Computed values

At the PBE0-D3(BJ) on r²SCAN+rVV10 geometries level, the reaction Si-H + HBr → Si-Br + H2 of one molecule with one Si-H bond in hydrogenated amorphous silicon, with 10% H (modelled as H12Si108) (lowest found in a search over such bonds) (remark: barely checked against measurements; a learned potential made the glass; some cells of the glass have a lower form; probably about 0.2 eV too low, to judge by coupled cluster on molecules; the molecule may have easier ways to react; a higher saddle may lie on the way) shows a transition-state energy (relative to the free gas and the empty glass) of -0.09 eV.
At the PBEsol ΔSCF on r²SCAN+rVV10 geometries level, an N atom (in C11H24N3Zr; bonded to 2 C and Zr; N-C 1.44 to 1.45 Å, N-Zr 2.02 Å) of reacted ZrCp(NMe2)3 (turned into C11H24N3Zr (with H from the slab, on O)) on hydroxylated (001) surface of anatase TiO$_2$ with 4.7 terminal OH groups per nm² (surface coverage 0.78 nm⁻²) (remark: its lab check passed, but had no case like this; the real surface's full reconstruction is left out; other products may be lower) shows a core-level N 1s binding energy (from the vacuum level of the adsorbate-free surface, calibrated to one measured line) of 403.06 eV.
At the PBEsol on HSE06 geometries level, an O vacancy (charge +2; 1.9 Å into the amorphous HfO2 from the interface; nearest its centre are O at 0.5 Å, Hf at 1.8 Å and Hf at 2.0 Å) in a stack of HfO$_2$ on InGaZnO$_4$ (both amorphous) (remark: atoms' shifts narrowly missed their lab check; one small model of the interface; includes a wider rearrangement of the stack; atoms move off their sites; the defect has rebonded away from its first site) shows an initial-state O 1s binding-energy shift caused by the defect (one atom 2.9 Å from the defect's centre, the 3rd highest in value of 3 sorts there) of 0.15 eV, an initial-state O 1s binding-energy shift caused by the defect (one atom 2.9 Å from the defect's centre, the 2nd highest in value of 3 sorts there) of 0.23 eV, an initial-state O 1s binding-energy shift caused by the defect (mean over 2 atoms 2.9 Å from the defect's centre, the highest in value of 3 sorts there) of 0.32 eV, an initial-state O 1s binding-energy shift caused by the defect (one atom 3.1 Å from the defect's centre) of 0.14 eV, an initial-state In 3d binding-energy shift caused by the defect (one atom 3.2 Å from the defect's centre) of 0.09 eV and an initial-state O 1s binding-energy shift caused by the defect (one atom 3.3 Å from the defect's centre) of 0.36 eV.
According to r²SCAN+rVV10 on rev-vdW-DF2 geometries, an ordered monolayer of the alcohol C10H5F17O (R-OH → RO* + ½ H2, R = 1H,1H,2H,2H-perfluorodecyl) on adsorbate-free Pt(111) surface (remark: not checked against measurements; a small difference, which magnifies errors) has a reaction energy per added molecule (on going from 2.50 to 3.00 per nm², negative if favourable) of -0.7 eV and a reaction energy per added molecule (on going from 3.00 to 3.75 per nm², negative if favourable) of -0.6 eV.
According to HSE06 ΔSCF on r²SCAN+rVV10 geometries, a C atom (in C2H8NSi; bonded to 3 H and N; one of 2 alike) of reacted SiH3(NMe2) (split into C2H8NSi (on O) and H (on Si)) on dried amorphous SiO2, with strained, exposed Si and 1.4 free OH per nm² (coverage 0.69 per nm²) (remark: its lab check passed, but had no case like this; one small patch, and a learned potential made the glass; the surface is metastable, as it has a lower form; other products may be lower) has a core-level C 1s binding energy (from the vacuum level of the adsorbate-free surface, calibrated to one measured line) of 291.38 eV.
At the optB86b-vdW on r²SCAN geometries level, Hf diffusion via vacancies in titanium silicon carbide [P6$_3$/mmc] (occupying the Si lattice site, associated with a missing Si atom) (remark: not checked against measurements) shows a solute-vacancy binding energy (positive if they attract) of -0.07 eV.
According to transition-state theory on r²SCAN+rVV10, the reaction GaCl3(g) → GaCl2* + Cl* (dissociative adsorption; GaCl2 goes to the In adatom and Cl to the N rest atom) at an adatom and the nearest rest atom (bare In and bare N) on clean InN(000$\bar{1}$)-(2×2) with In adatoms (1.30 nm² surface cell) (remark: this method missed its lab check on barriers; a higher saddle may lie on the way; a spin crossing wasn't calculated) has a log10 of the rate constant of crossing the barrier in s⁻¹ (from the adsorbed state, 400 °C) of -14.9, a log10 of the rate constant of crossing the barrier in s⁻¹ (from the adsorbed state, 550 °C) of -9.6 and a log10 of the rate constant of crossing the barrier in s⁻¹ (from the adsorbed state, 700 °C) of -5.9.
According to RPBE//r²SCAN+rVV10, the reaction Mg* + 2 Cl* + 2 Hacnac(g) → Mg vacancy + Mg(acnac)2(g) + 2 HCl(g) (acnac = 4-iminopent-2-en-2-olate) at a top Mg atom (originally bonded to 5 Cl) on MgCl2(10-14) (1.56 nm² cell) (remark: r2SCAN+rVV10 missed its lab check on which materials etch) has an overall reaction energy per atom removed of 1.74 eV.
According to HSE06 hybrid DFT, P$_\text{Si}$-N$_\text{O}$ in zircon (ZrSiO$_4$) (charge -1, spin 1/2, about C1 symmetry, nucleus: Si with 4 O at 1.61 to 1.63 Å, 3.68 Å from the atom with the most spin) (remark: this charge is never the stable one; the isotropic part lacks core polarization) has a principal ²⁹Si hyperfine value (smallest in size) of 0.14 MHz, a principal ²⁹Si hyperfine value (middle in size) of 0.90 MHz and a principal ²⁹Si hyperfine value (largest in size) of -1.26 MHz.
According to r2SCAN meta-GGA, an In atom (bonded to 5 O; 3.23 Å from the defect) at two interstitial H from a split H2 (charge 0; as one H on metal and a hydroxyl; the metals nearest to either H are In at 1.8 Å, Zn at 2.3 Å, In at 2.6 Å, In at 2.8 Å and In at 3.2 Å) in non-crystalline In-Zn oxide of metal composition In:Zn = 5:1 (remark: such values missed their lab check, which had only other elements; a learned potential made the glass) has a quadrupole coupling C_Q of ¹¹⁵In of 211 MHz and a field-gradient asymmetry η of 0.49.
According to r²SCAN+rVV10, a surface In atom (bonded to 5 O; 1.4 Å below the adsorbate-free surface's top heavy atom) beside reacted HCl (split into Cl (on In) and H (on O)) on hydroxylated (111)-oriented slab of bixbyite In$_2$O$_3$ with 3.4 bridged OH groups per nm² (surface coverage 0.56 nm⁻²) (remark: other products may be lower) has a shortest bond length In-O of 2.13 Å and a longest bond length In-O of 2.25 Å.
According to r2SCAN meta-GGA, Li$_\text{i}$-B$_\text{Ge}$ in diamond-cubic germanium [Fd$\bar{3}$m] (at the measured lattice, charge 0, C3v symmetry, local vibrational mode: the 4th highest of 4) (remark: may depend on the cell's size and k-points) has a share of the mode's kinetic energy (on a Ge 2.20 Å from the defect's B, the 2nd highest in share of 3 such) of 0.02, a share of the mode's kinetic energy (on a Ge 2.20 Å from the defect's B, the 3rd highest in share of 3 such) of 0.02 and an angle of the motion from a ⟨111⟩ direction (for the defect's Li) of 3 degrees.